According to r²SCAN+rVV10, CaThTe2 (P4/mmm) has a V/N of 31.3 Å3/atom.
At the r²SCAN+rVV10 level, IrNiSi2 (Pmn2_1, #31) shows a computed energy band gap of 0.00 eV.
According to r²SCAN+rVV10, Hf2Rb3I7 (C2/c, #15) has a net magnetization of 0.00 Bohr magnetons per atom.
At the DFT-r2SCAN level, Ti12Zn5LiO30(100) surface (Amm2, #38) shows a surface energy per unit area of 0.81 J/m^2.
At the DFT-r2SCAN level, CuTmO2 (R-3m, #166) shows a density of 7.55 g/cm3 and a decomposition energy (negative if stable) of 26 meV atom⁻¹.
At the r²SCAN+rVV10 level, In2Ga3AlAs6 (P1) shows a formation energy of -0.43 eV atom⁻¹.
At the r²SCAN+U level, Ni9O10 (C2/m, #12) shows a V/N of 9.4 Å3/atom.
According to DFT-r2SCAN, Hf2LiN3(131) surface (C2/m, #12) has an ionization potential (IP) of 4.32 eV.
According to DFT-r2SCAN, Tm2YSiO5N (Cmc21) has a V/N of 12.5 Å3/atom.
According to DFT-r2SCAN, Sr15SiO16 (R3m) has a bulk modulus B of 79 GPa.
According to DFT-r2SCAN, CsCa3O (Cmcm) has a density of 2.00 g/cm3, a decomposition energy (negative if stable) of 79 meV atom⁻¹, an E_coh per atom of 3.16 eV atom⁻¹ and a DOS(EF) of 0.72 per eV per atom.
According to DFT-r2SCAN, PtSr2GeO6 (Fm-3m, #225) has a density of 7.60 g/cm3, a decomposition energy (negative if stable) of 131 meV atom⁻¹, an E_coh per atom of 4.99 eV atom⁻¹ and a DOS(EF) of 0.12 per eV per atom.